Pd3Pt2AuIn6 (space group Immm) by PET-OMat-S (machine-learned potential) -> transverse wave speed cT in a polycrystalline solid 1.457 km s⁻¹, Debye temperature from elastic constants 185.2 K
H6SnSr (space group Fm-3m, cubic) by SevenNet-0 (machine-learned potential) -> compression modulus 23 GPa
ordered Cd0.2Mg0.2Zn0.6S0.4Te0.6 (space group Cm, monoclinic) by DFT (r2SCAN) -> static dielectric constant κ 10
AsBa4Bi3InTl3 (space group Cm, monoclinic) by DFT (r2SCAN) -> direction-averaged hole mass mh (harmonic mean) 0.486 m_e, isotropic shear modulus μ (Hill approximation) 15.65 GPa, Young's modulus E in the Hill approximation 39.76 GPa, ω_max(Γ) of the simulation cell 131.6 cm⁻¹, formation energy referenced to the Cm phases of Ba4Tl3InAs4 and Ba4Tl3InBi4 10.48 meV atom⁻¹, isotropic Poisson ratio (VRH) 0.270